Simulation summary

compound; symmetry; system; theory; result
YCrO4; I41/amd; (110) surface, 5.0 Å film; DFT-r2SCAN; "mean distance to the closest neighbouring atom 1.794 angstrom; slab thickness between the outermost nuclei 4.485 angstrom; shortest nearest-neighbor distance 1.672 angstrom"
RuRhZnSn(110); No. 216; 4.4 Å thick layer; DFT-r2SCAN; "mean distance to the closest neighbouring atom 2.622 angstrom; slab thickness between the outermost nuclei 2.647 angstrom; shortest nearest-neighbor distance 2.585 angstrom"
Be4B; P4/nmm; (100) surface, 6.7 Å film; DFT-r2SCAN; "mean distance to the closest neighbouring atom 1.947 angstrom; slab thickness between the outermost nuclei 5.388 angstrom; shortest nearest-neighbor distance 1.894 angstrom"
Hf5TaC6(010); No. 12; 4.9 Å thick layer; DFT-r2SCAN; "mean distance to the closest neighbouring atom 2.227 angstrom; slab thickness between the outermost nuclei 3.096 angstrom; shortest nearest-neighbor distance 2.213 angstrom"
Ga2Te5; Cmc21; sheet, 1 layer; HSE06+D3; "mean distance to the closest neighbouring atom 2.657 angstrom; thickness t measured between outermost atomic centres 4.028 angstrom; a 4.149 angstrom; b-axis length 16.19 angstrom"
Y2Se2Te; Immm; (100) surface, 8.4 Å film; DFT-HSE06; "mean distance to the closest neighbouring atom 2.777 angstrom; slab thickness between the outermost nuclei 6.568 angstrom; shortest nearest-neighbor distance 2.638 angstrom"
Ba2AgSbO6(100); No. 87; 11.2 Å thick layer; DFT-HSE06; "mean distance to the closest neighbouring atom 2.096 angstrom; slab thickness between the outermost nuclei 10.56 angstrom; shortest nearest-neighbor distance 1.876 angstrom"
FeCoNi4; Pmm2; (110) surface, 4.0 Å film; DFT-r2SCAN; "mean distance to the closest neighbouring atom 2.387 angstrom; slab thickness between the outermost nuclei 2.076 angstrom; shortest nearest-neighbor distance 2.367 angstrom"